First-principles data

formula, space group, theory, average electron effective mass [m_0]
Fr2KYBr6, Fm-3m, r2SCAN+rVV10, 1.50
Na₃CePr₂S₆, C2/m, r2SCAN+rVV10, 0.64
FrLiTe, P4/nmm, r2SCAN+rVV10, 0.26
LiCdInSe₃, Cm, r2SCAN+rVV10, 0.18
RbLi₂PSe₄, I4̄2m, r2SCAN+rVV10, 0.57
AuGaTe₂, P1, r2SCAN+rVV10, 0.36
LiTlCdO3, P21/m, r2SCAN, 0.25
K₃Sr₂UTe₆, C2/m, r2SCAN+rVV10, 4.50
hexagonal BaI₂, -, r2SCAN+rVV10, 0.55
Pt₄SeS₃, P4̄m2, r2SCAN, 0.95
Bi₂Se₂S, R3m, r2SCAN+rVV10, 0.22
CsAlPo2, C2/c, r2SCAN+rVV10, 0.64